Simulation summary

* cubic BaSnO3 [Pm-3m]: HSE06 (on a learned potential's structures, which DFT didn't relax again where its forces were small, with any size correction from that potential's own relaxations, and in HSE06's lattice) migration barrier for O by vacancies along the easiest path, by HSE06 0.83 eV
* MgMnO3 ilmenite: a search for hops corrected in HSE06 (with a learned potential, which alone relaxed some or all structures) migration barrier for O by vacancies along the easiest path, by HSE06 1.37 eV
* Li2NiO2 [P-3m1]: a search for hops corrected in HSE06 (with a learned potential, which alone relaxed some or all structures) (remark: here with no correction for the supercell's size) migration barrier for O by vacancies along the easiest path, by HSE06 1.64 eV
* Ba7Mn6O19 [C2/m], ion: O, by: vacancy, directions: 1: a search for hops corrected in HSE06 (with a learned potential, which alone relaxed some or all structures) (remark: here with no correction for the supercell's size) migration barrier for O by vacancies along the easiest path, by HSE06 0.92 eV
* ZnNiO2 [R-3m]: HSE06 (on a learned potential's structures, which DFT didn't relax again where its forces were small, with any size correction from that potential's own relaxations, and in HSE06's lattice) (remark: here with no correction for the supercell's size) migration barrier for O by vacancies along the easiest path, by HSE06 1.66 eV
* Bi4Si3O12 [I-43d]: a search for hops corrected in HSE06 (with a learned potential, which alone relaxed some or all structures) (remark: here with no correction for the supercell's size) migration barrier for O by vacancies along the easiest path, by HSE06 0.93 eV
* TiSnO4 [Cmmm]: HSE06 (on a learned potential's structures, which DFT didn't relax again where its forces were small, with any size correction from that potential's own relaxations, and in HSE06's lattice) (remark: here with no correction for the supercell's size) migration barrier for O by vacancies along the easiest path, by HSE06 1.69 eV